rhombohedral GeTe, Ba_{Ge} by r2SCAN+rVV10 → distance from the Ba atom to its nearest neighbour, Te (charge 0) 3.25 Å, displacement of the Ba atom from the lattice site (charge 0) 0.27 Å